Simulation summary

Crystal & Symmetry & Case & Functional & Remark & Result \\
\hline
HfZrN$_2$S & Cm, #8 & - & PBEsol & - & electron effective mass 0.58 electron masses \\
BiSbSe$_3$ & Pnma, #62 & (100) face, film 11.6 angstroms in thickness & PBE & doubtful: the k-points may have missed a band edge, or a crossing of bands & electron affinity 4.38 eV \\
InGaP$_2$ & P3m1, #156 & (11$\bar{2}$0) face, film 4.0 angstroms in thickness & r2SCAN & - & surface energy 0.56 J/m² \\
TiSnSe$_4$ & P2$_1$/m, #11 & 2D form, 1 monolayer & LDA & doubtful: it includes the strain energy of another functional's geometry & formation energy -0.63 eV per atom \\
Ti$_2$Sn$_2$S$_4$Te$_3$Se & - & 2D form & PW91 & - & density of states within about 0.4 eV of the Fermi level 0.367 states/eV per atom \\
MoSeTe & R3m & - & LDA & - & calculated smallest direct gap 1.377 eV \\
Nb$_4$CrN$_5$ & I4/mmm, #139 & - & HSE03 & not the ground state & largest spin moment on one atom 2.532 μB \\
In$_4$Se$_3$S & C2/m, #12 & - & revPBE+D3 & - & electron effective mass 0.11 electron masses \\